formula & space group & system & method & remark & result \\
\hline
α-quartz SiO$_2$ & P3$_2$21, trigonal & Cu$_\text{i}$ defect, charge +2, spin 1/2, about C1 symmetry, nucleus: Si with 4 O at 1.57 to 1.69 Å, 2.76 Å from the atom with the most spin, the higher in isotropic coupling's size of 2 such & DD-PBE0 on HSE06 geometries & the isotropic part lacks core polarization & ²⁹Si Fermi contact term 3.08 MHz; anisotropic ²⁹Si hyperfine constant b (A∥ = a + 2b) -0.57 MHz \\
amorphous oxide of Ga and Zn in the atomic ratio 1:2 & - & Zn atom (neighbours O at 1.91, 1.94, 2.03 and 2.03 Å; nearest metal Zn at 2.95 Å; 5.06 Å from the defect) at an O vacancy holding one H (charge 0; as H on metal; the missing O was bonded to 1 Ga and 2 Zn; nearest metals Zn at 1.4 Å, Zn at 2.0 Å, Ga at 2.6 Å, Ga at 3.2 Å and Zn at 3.5 Å) & HSE06 on r2SCAN geometries & a learned potential made the glass; this form is never the stable one in HSE06 & s-orbital spin population in the atom's PAW sphere 0.002 electrons; p-orbital spin population in the atom's PAW sphere 0.003 electrons; d-projected spin population within the atomic PAW sphere 0.002 electrons \\
CCCC* dissociation into CCC* and C* on Ir(111) & - & - & harmonic transition-state theory on rev-vdW-DF2 & this method missed its lab check on barriers & log10 of the forward rate coefficient in s⁻¹ at 200 °C 2.4; log10 of the forward rate coefficient in s⁻¹ at 300 °C 4.3; log10 of the forward rate coefficient in s⁻¹ at 400 °C 5.6; lg(k$_{rev}$/s⁻¹) at 300 °C, site-normalised, unit coverages 0.0 \\
(32$\bar{5}$2) twin boundary of TaN in its WC-type structure & - & - & RPBE & not checked against measurements & GB energy 2.442 J/m² \\